According to HSE12s, a Hf substitutional on Zr (site 1 of 2) in monoclinic Zr₄TiC₅ [C2/m] (1 in 12) has a density of states within about 0.4 eV of the Fermi level of 0.111 states/eV per atom.

According to HSE06+D3(BJ), an As substitutional on Te (site 2 of 3) in 1T'-TaTe₂ (1 in 18) (remark: doubtful: the cells may differ in a second way, such as a distortion that only some of them made, so their differences needn't come from the stated change) has a density of states within about 0.4 eV of the Fermi level of 0.272 states/eV per atom.

At the HSE level, the (110) facet of tetragonal Sc₄CoNi₃ [P4/mmm] (11.0 Å film) shows a calculated band gap of 0.00 eV.

According to HSE12s, the (010) surface of Hf2ZrCoCu2Al3 [Amm2] (11.1 Å film) has a density of states within about 0.2 eV of the Fermi level of 0.533 states/eV per atom.